With r²SCAN+rVV10, we obtain for the cubic GaN (100)/Sc2O3 (100) interface a work per unit area to separate the interface into two free surfaces of 3.41 J/m², a shortest nearest-neighbour distance across the interface of 1.79 angstrom and a dipole-induced potential shift at the interface of 0.92 eV.
With r2SCAN meta-GGA, we obtain for the a-Hf0.7P0.3O2.15/GaN interface (remark: a learned potential made the glass) an insulator density of 6.119 g cm⁻³ and an insulator's high-frequency relative permittivity ε∞ of 3.166.
With r²SCAN+rVV10 with HSE06 band edges, we obtain for the Cu2CdGeSe4 (001)/WSe2 (0001) interface a ΔEv (Cu2CdGeSe4 relative to WSe2) of 0.21 eV and a ΔEc (Cu2CdGeSe4 relative to WSe2) of -0.37 eV.
Calculations on a BiI3/In2Se3-tet van der Waals heterostructure with HSE06 with r²SCAN's spin-orbit shift yield a calculated band gap Eg of In2Se3-tet of 1.504 eV and a calculated band gap Eg of BiI3 of 2.164 eV.
Calculations on the cubic La2O3 (110)/ZnGa2O4 (110) interface with r²SCAN+rVV10 with HSE06 band edges yield a ΔEv (La2O3 relative to ZnGa2O4) of 1.14 eV and a ΔEc (La2O3 relative to ZnGa2O4) of 1.63 eV.
With r²SCAN+rVV10 with HSE06 band edges, we obtain for a MoP (10-10) contact to Ca3PN (110) (remark: this method failed a lab check: a barrier's change between two metals on one substrate) an n-type Schottky barrier of 1.69 eV and a p-type Schottky barrier of -0.07 eV.
Measurements on the interface of GaN with InN find a valence band offset of 1.05 eV (in size, XPS) and a conduction band offset of 1.97 eV (in size, cleaved heterojunction). Calculations on the hexagonal GaN (11-20)/InN (10-10) interface with r²SCAN+rVV10 with HSE06 band edges yield a ΔEv (GaN relative to InN) of -0.70 eV and a ΔEc (GaN relative to InN) of 1.81 eV.
With r²SCAN+rVV10, we obtain for the SiTe2 (10-10)/AgScSe2 (10-10) interface (remark: this method failed a lab check: work of separation) a work per unit area to separate the interface into two free surfaces of 0.39 J/m².
With r2SCAN meta-GGA, we obtain for B_Si substitutional impurity at the TiSi(111)∥Si(001) interface (1.12 × 10¹⁴ atoms per square centimeter) (remark: an idealized interface; this method failed its lab check) a ΦBn of 0.42 eV and a hole Schottky barrier height of 0.36 eV.
With r²SCAN+rVV10, we obtain for the Ta3AlC2 (0001)/Sb2Te3 (0001) interface a shortest nearest-neighbour distance across the interface of 2.72 angstrom and a dipole-induced potential shift at the interface of 0.76 eV.
Calculations on the a-Al2O3/largely disordered AlPt interface with r2SCAN meta-GGA (remark: a learned potential made the glass; this method failed its lab check) yield an effective metal work function of 4.342 eV.
With r2SCAN meta-GGA, we obtain for Zr3Cu4Si2 on top of AlN (0001) an interfacial energy per unit area (γ_int) of 1.76 J/m².
Calculations on rock salt-type SrO (110) with a Pt3Sn (111) overlayer with r²SCAN+rVV10 (remark: this method failed a lab check: a work of adhesion's change between two substrates) yield a reversible work per unit area to separate the interface into two free surfaces of 1.81 J/m², a Wad (capped at 2γ_metal) of 1.81 J/m² and a contact angle of 86 °.
With r²SCAN with HSE06 band edges, we obtain for InBi on top of ZnO (000-1) (remark: this method failed its lab check) an n-type Schottky barrier of 0.46 eV and a p-type Schottky barrier of 2.04 eV.
Calculations on the amorphous SiO2/largely crystalline HfO2 stack with an Tm–In oxide layer, 75% Tm and 25% In with r2SCAN meta-GGA (remark: a learned potential made the glass) yield a shift in threshold voltage of -0.171 V, a Δt (thickness added to the stack) of 2.514 angstrom and a relative energy per cation (crystalline oxide = 0) of 0.237 eV.
Calculations on TiAl on top of AlN (000-1) with r²SCAN with HSE06 band edges (remark: this method failed its lab check) yield an n-type Schottky barrier of 0.56 eV and a p-type Schottky barrier of 5.05 eV.